Task: estimate the LDA+SOC result for TaNbC₂ (P4/mmm).
Answer: near-Fermi-level density of states (DOS, window half-width ≈ 0.2 eV) 0.341 states/eV per atom and average electron speed at the Fermi level 8.337 10⁵ m/s

Q: What does WC+SOC give for Ru (Im-3m)?
A: The near-Fermi-level density of states (DOS, window half-width ≈ 0.2 eV) is 1.993 states/eV per atom and the average electron speed at the Fermi level is 3.511 10⁵ m/s.

Task: estimate the DFT (r2SCAN) result for AlGaTi₂ (P4/mmm) (+1.5% uniaxial strain along [110]).
Answer: near-Fermi-level density of states (DOS, window half-width ≈ 0.2 eV) 0.725 states/eV per atom and average electron speed at the Fermi level 4.000 10⁵ m/s

Task: estimate the DFT-PBEsol result for Mo4Re (C2/m) (+0.5% biaxial strain in the (001) plane).
Answer: near-Fermi-level density of states (DOS, window half-width ≈ 0.2 eV) 0.828 states/eV per atom and avg. in-plane stress (+ = tension) 2.178 GPa

Task: estimate the DFT-PBEsol result for NiWTi₂Si₄ (Pm) (-2.4% biaxial strain in the (001) plane).
Answer: near-Fermi-level density of states (DOS, window half-width ≈ 0.2 eV) 0.406 states/eV per atom, strain-induced change in total energy 13.87 meV per atom and avg. in-plane stress (+ = tension) -7.004 GPa

Task: estimate the optB88-vdW result for GeSi2C2Sn (Imm2) (+1% uniaxial strain along [010]).
Answer: near-Fermi-level density of states (DOS, window half-width ≈ 0.2 eV) 0.265 states/eV per atom

Task: estimate the SCAN result for Cs2CuGaCl6 (Fm-3m) (remark: doubtful).
Answer: near-Fermi-level density of states (DOS, window half-width ≈ 0.2 eV) 0.070 states/eV per atom

Task: estimate the DFT (LDA) result for AlAg (R3̄m) (-1.2% biaxial strain in the (0001) plane).
Answer: near-Fermi-level density of states (DOS, window half-width ≈ 0.2 eV) 0.302 states/eV per atom, average electron speed at the Fermi level 9.996 10⁵ m/s, strain-induced change in total energy 2.909 meV per atom and avg. in-plane stress (+ = tension) -2.578 GPa